Computed values

Crystal, Method, Remark, "Through-sheet diffusion barrier from above, starting at the landing site [eV]", "Through-layer migration barrier for an atom landing on the lower face, relative to its landing site [eV]"
"one Ca atom on free-standing monolayer h-BN with a 21.8° tilt boundary of pentagons and heptagons, with B-B bonds", RPBE on r2SCAN+rVV10 geometries, not checked against measurements, 4.97, 4.75